formula	symmetry	functional	remark	calculated absorption onset relative to the band gap [eV]	E_onset (direct absorption, α = 10/μm) [eV]	direct contribution to the absorption coefficient at 589 nm [per μm]	theoretical maximum power conversion efficiency of a 0.5 μm thick solar cell from direct absorption [%]
Mn₂InCr₃Se₈	R3̄m	r2SCAN shifted to the HSE06 gap	-	0.72	2.02	12	14.1
CdC₁₀N₂H₈I₂	Cmmm	r2SCAN+rVV10 shifted to the HSE06 gap	-	0.53	4.31	0.00	2.8
Al₂BiP	I4̄2d	r2SCAN+rVV10 shifted to the HSE06 gap	-	0.76	2.61	0.53	12.2
RbTlInCl₃	C2/m	r2SCAN+rVV10 shifted to the HSE06 gap	-	0.31	2.79	0.00	13.1
AgCu₂PS₄	I4̄2m	r2SCAN shifted to the HSE06 gap	-	0.06	3.06	0.00	10.4
Ge₃S₂Cl₂	C2/m	r2SCAN+rVV10 shifted to the HSE06 gap	-	0.69	2.54	0.48	12.2
C₂H₈Li₂N₈O₈	C2/c	r2SCAN+rVV10 shifted to the HSE06 gap	-	0.09	3.12	0.00	12.5
NbBrCl₃	C2/m	r2SCAN+rVV10 shifted to the HSE06 gap	-	0.55	3.40	0.33	10.2
CsNi(SeO₄)₂	R3̄	r2SCAN+U shifted to the HSE06 gap	-	0.07	2.57	0.00	13.6
Ra₂OsO₅(OH)	Cm	r2SCAN shifted to the HSE06 gap	-	0.02	2.30	3.9	24.7
Na2USe4	Cmmm	r2SCAN+rVV10 shifted to the HSE06 gap	-	0.40	1.78	7.8	21.3
cadmium metastannate (CdSnO₃)	Pnma	r2SCAN shifted to the HSE06 gap	-	0.71	3.95	0.00	2.5
MgCrVS₄	Imma	r2SCAN shifted to the HSE06 gap	-	0.00	1.77	21	28.2
Na₂Mg₂SbP	P4mm	r2SCAN shifted to the HSE06 gap	-	0.61	3.02	1.2	22.9
CsAuI₂Br₂	P2₁/c	r2SCAN+rVV10 shifted to the HSE06 gap	-	0.08	1.81	30	26.4
TbTmCu₂O₂Se₂	P4mm	r2SCAN shifted to the HSE06 gap	4f levels left out	0.05	3.52	0.00	13.6